Simulation summary

Calculations on CH3CH2CH2CH2(a) → CH3CH2CHCH2(a) + H(a) on the Mo(110) facet with r2SCAN+rVV10//rev-vdW-DF2 (remark: not checked against measurements) yield a surface reaction energy ΔE, each adsorbate in its own cell of -0.62 eV.

With PBE0-D3(BJ)//ωB97X-D3(BJ), we obtain for the gas-phase dissociative ionization e⁻ + Zn(OiPr) → Zn⁺ + OiPr + 2 e⁻ (remark: not checked against measurements) a reaction threshold energy from thermochemistry at 0 K of 10.51 eV.

With r2SCAN meta-GGA, we obtain for the self-trapped-hole peroxide state (q = +2) in amorphous InGaZnO4 quenched at 270 K/ps (charge +2, as a peroxide ion, with O bonded to In at 2.21 Å, In at 2.24 Å, and O bonded to Zn at 2.10 Å, In at 2.34 Å, In at 2.47 Å) (remark: a learned potential made the glass; the holes would rather be in the valence band) a d(O–O) of 1.520 Å, a highest defect-mode frequency in the harmonic, fixed-host approximation of 808 cm^-1 and an average Bader charge of those O atoms of -0.71 e.

Calculations on atomic N adsorbed on aminated monoclinic HfO2(001), with 3.8 bridging NH2 and 3.8 bridging OH per nm² (coverage 0.95 per nm², reacted: N2H2 (with NH2 from the surface, on Hf)) with HSE06-D3//r2SCAN+rVV10 (remark: not checked against measurements; the surface is metastable, as it has a lower form; other products may be lower) yield a reactive adsorption energy from the gas (negative if exothermic) of -2.85 eV.

With HISS, we obtain for a Si vacancy defect in low quartz (silicon dioxide) (net spin 1 μB at charge -1 and 0 μB at charge -2, in a metastable form at charge -1) (remark: one charge is never the lowest (negative U); from an extrapolated curve; such barriers missed their lab check, and real ones can be far lower) a classical hole-capture energy barrier from the crossing of the configuration-coordinate curves, initial charge -2 of 2.13 eV.

Calculations on a C atom (bonded to 3 H and C) of intact adsorbed EtCOOH on bare TiN(100) (coverage 0.86 per nm²) with r2SCAN on r2SCAN+rVV10 geometries (remark: at best metastable, as a reacted form is lower; the hole is probably overscreened in this small cell; a charge-transfer final state, so the main line may lie higher) yield a Bader atomic charge q(C) in the core-hole final state, hole charge counted of -1.18 e and a number of electrons gained by the adsorbate on core-hole formation from Bader analysis, which overestimates the charge transfer of 0.79.

With PBE0-D3(BJ), we obtain for the gas-phase reaction Co(tBu-dad)2 → Co(tBu-dad) + tBu-dad (tBu-dad: 1,4-di-tert-butyl-1,4-diazabutadiene) (remark: not checked against measurements; a ground state's spin is unsure) a DH_298 (bond dissociation enthalpy) of 339.2 kJ mol⁻¹ and an entropy of reaction, ΔS_rxn (T = 298 K, P = 1 bar) of 220 J/(mol K).

Calculations on the EI fragmentation AsH2(SH) + e⁻ → [SH]⁺ + AsH2 + 2e⁻ (gas phase) with ωB97M-V//ωB97X-D3(BJ) (remark: not checked against measurements) yield a reaction threshold energy from thermochemistry at 0 K of 12.93 eV.

With ωB97X-D3(BJ), we obtain for gaseous FeI2(CO)⁺ (quartet, rearranged, cation of: carbonyldiiodoiron) a zero-point energy E_ZP of 0.238 eV, a lowest harmonic vibrational frequency of 39 cm^-1 and a largest harmonic wavenumber of 2337 cm^-1.

Calculations on TaNBr3* dissociation to TaNBr2* + Br* over ε-TaN(10-11) with N termination with RPBE//rev-vdW-DF2 (remark: no saddle was found on the path) yield a proposed-path barrier height above the adsorbed initial state of 0.00 eV.

Calculations on a (100)-cut slab of alpha-PbO2-type SnO2 (Pbcn) with 8 cationic layers and vacuum on both sides (indexed on a 4.7 × 5.7 × 5.2 Å cell, bare) with LDA on r2SCAN+rVV10 geometries (remark: not checked against measurements) yield a surface energy (mean of both faces) of 1.94 J/m^2, an energy relative to bulk rutile (P42/mnm) of 489.7 meV per cation, an E_bulk(parent crystal) − E_bulk(rutile, P42/mnm) of 36.8 meV per cation and an absolute vacuum-level difference between the two surfaces of 0.00 eV.

With r2SCAN+rVV10 on rescaled r2SCAN geometries, we obtain for H bound to the Ti vacancy in titanium diboride (space group P6/mmm, no. 191) (remark: not checked against measurements) a log₁₀ c_v for 50% H trapping at 100 °C (c_v in vacancies per host atom) of -17.5, a log₁₀ c_v for 50% H trapping at 400 °C (c_v in vacancies per host atom) of -10.2 and a log₁₀ c_v for 50% H trapping at 800 °C (c_v in vacancies per host atom) of -6.8.